Computed values

- interstitial H in a-InGaZnO4 cooled at a rate of 3 K ps⁻¹, total charge 0, r(H–Zn)₁ = 1.70 Å, r(H–Zn)₂ = 1.83 Å, r(H···O) = 2.48 Å to the nearest O: r2SCAN (remark: a learned potential made the glass) Bader charge on H -0.21 e
- O vacancy holding one H in amorphous Ga-Zn oxide (Ga:Zn = 5:1), q = 0, H bound to 3 Ga at 1.69/1.78/2.10 Å, closest H···O contact 2.46 Å: r2SCAN (remark: a learned potential made the glass) Bader charge on H -0.45 e